Simulation summary

According to hybrid DFT (HSE06), the lithium interstitial next to substitutional barium on the hafnium site (Li_i–Ba_Hf) in monoclinic HfO2 (q = 0, S = 1/2, approximately C1 symmetry) (remark: this charge is never the stable one) has a total net spin on barium atoms of 0.01 electrons, a total net spin on hafnium atoms of -0.03 electrons, a total net spin on lithium atoms of 0.00 electrons and a total net spin on oxygen atoms of 1.02 electrons.